At the r2SCAN meta-GGA level, Sc2InGaN4 in P2/m (+0.8% biaxial strain in the (001) plane) shows a longest Sc bond length in the first coordination shell of 2.284 Å and a strain along the (001) plane normal of -0.358 %.